crystal	symmetry	system	theory	remark	computed energy band gap [eV]	lab value
NaLiAu2Ge2	Imm2, no. 44	(100)-plane biaxial strain: +2.4%	GGA-PBEsol	-	0.0	-
ZrSF2	P4/mmm, no. 123	-	HSE06	-	2.1	-
Ba3WSe6	Fm-3m, no. 225	-	r²SCAN	-	0.0	-
CoPtPdMn	Pmmm, no. 47	-	LDA	not the ground state	0.0	-
NiPt	P3m1	+0.8% biaxial strain in the (11-20) plane	GGA-PBE	-	0.0	unstrained Pt0.5Ni0.5 (alloy, disordered fcc, Fm-3m): band gap = 0 eV (a metal, no gap)
InGa2AlO6	R3, no. 146	under uniaxial strain of +2% in the [0001] direction, other dimensions fixed	HSE06@PBE	-	3.9	-
NaAuClI	Pmm2, no. 25	-	PBE0@PBE	-	2.5	-
CsPbBr2I	P4/mmm, no. 123	-	GW (G0W0 from PBE)	-	2.1	-
WSeTe	Pm, no. 6	(001)-plane biaxial strain: +1%	PBE+D3(BJ)	-	0.0	-
Pb3Si5	Pmm2, no. 25	uniaxial strain ε = +0.5% along [100]	GGA-PBEsol	-	0.0	-
ordered Cd0.5Zn0.5S	P3m1, no. 156	uniaxial strain ε = -0.75% along [1-100]	WC	-	1.1	-
rutile SnO2	-	-	HSE06	-	2.4	band gap = 3.7 eV (rutile, 0 K)
In2GaAl2As5	R3m, no. 160	-	PBE0	-	1.7	-
Cr2O3	R-3c, no. 167	-	r2SCAN+rVV10	-	2.5	band gap = 3.3 eV (mostly optical)
LaYNb2O8	C2	-	WC	-	3.5	-
wurtzite ZnSe	P63mc, no. 186	-	PBE0@PBE	-	2.9	band gap = 2.8 eV (wurtzite)